Computed values

Within LDA, orthorhombic Mo$_{2}$RhCu (#47) is found to have a formation energy of 0.00 eV/atom.

LiBaAs (P4/nmm) was studied in AM05 (remark: doubtful: it includes the strain energy of another functional's geometry), where its formation energy equals -0.97 eV/atom.